First-principles data

With GGA-PBEsol, we obtain for CsLiZnTe<sub>2</sub> (P3m1) an electron effective mass of 0.13 electron masses.
With PET-MAD-S 1.6 (machine-learned potential), we obtain for Ti<sub>4</sub>InGeC<sub>2</sub> (P-6m2) an elastic constant C44 of 109.9 GPa, a Poisson's ratio (Hill average) of 0.207, a longitudinal speed of sound in a polycrystal of 6.566 km/s, a transverse speed of sound in a polycrystal of 3.992 km/s and an elastic Debye temperature of 542.7 K.
With PET-OMAD-S (machine-learned potential), we obtain for B<sub>3</sub>GaAlSb<sub>5</sub> (R3m) a lowest optical phonon at the zone centre (negative if imaginary) of 34.31 cm⁻¹.
With DFT-LDA, we obtain for InAl2P2Bi (Cm) (remark: doubtful) a hole mass (harmonic mean over directions) of 0.335 m_e.